Within PBEsol+U, on the structure from r²SCAN+rVV10, of the electrons alone, at long wavelengths, Bi₃Mn₂S₇SbSe [Cm, #8] is found to have a refractive index of 3.502 and a birefringence of 0.410.
Within r²SCAN, of the electrons alone, at long wavelengths, Ba₂AlNbO₆ (barium aluminum niobate) [Fm3̄m, #225] is found to have a refractive index of 2.129 and a birefringence of 0.000.
Within r²SCAN, of the electrons alone, at long wavelengths, BiTcO5 [P-1] is found to have a refractive index of 1.983 and a birefringence of 0.169.
Within HSE06, of the electrons alone, at long wavelengths, O₄₈Ti₁₉Zn₁₀ [C2, #5] is found to have a refractive index of 2.127 and a birefringence of 0.279.